Computed values

- In<sub>2</sub>Ga<sub>5</sub>As<sub>7</sub> in I-4m2: PET-OMAD-S (machine-learned potential) (remark: without LO-TO splitting) maximum zone-center phonon frequency (no LO-TO splitting) 261 cm-1
- KLaPo<sub>2</sub> in P6<sub>3</sub>/mmc: PET-MAD-S 1.6 (machine-learned potential) (remark: without LO-TO splitting) maximum zone-center phonon frequency (no LO-TO splitting) 145 cm-1